Computed values

We ran HSE12s on Cu<sub>3</sub>Cd<sub>2</sub>AsO<sub>6</sub> in C2/m and found that its computed minimum direct band gap is 1.899 eV.